First-principles data

Ga$_{5}$Al$_{2}$N$_{7}$ (space group Imm2, No. 44), Imm2 chemical order, 48% hetero-pairs
functional: HSE06 hybrid DFT
calculated bandgap: 3.60 eV

SnC$_{2}$N$_{2}$Te$_{2}$ (space group P$\bar{1}$, No. 2)
functional: r²SCAN+rVV10
enthalpy of formation: 0.37 eV atom⁻¹

aluminum monoxide (space group Imm2, No. 44)
functional: HSE12s
calculated bandgap: 3.07 eV

PbMn2F6 (space group P-31m)
functional: r²SCAN+rVV10
remark: doubtful: it includes the strain energy of another functional's geometry
enthalpy of formation: -2.82 eV atom⁻¹